First-principles data

| Compound | Symmetry | Case | Theory | Volume per atom [Å^3/atom] |
|---|---|---|---|---|
| MgHfZrIn | Pmma | 1 + 1 superlattice | PBEsol | 21 |